Calculated properties

HSE06 predicts that vanadium (V, which isn't a vacancy) on Si's site in 3C-SiC (space group F-43m) (3C polytype, charge -1, spin 1, about Td symmetry, nucleus: V with 4 C at 2.02 Å, part of the defect and with the most spin) (remark: transition-metal guests' couplings missed their lab check; the orbital term is left out, and may be large) has an isotropic ⁵¹V hyperfine coupling a of -68.7 MHz and an axial ⁵¹V hyperfine coupling b (A∥ = a + 2b) of 0.00 MHz.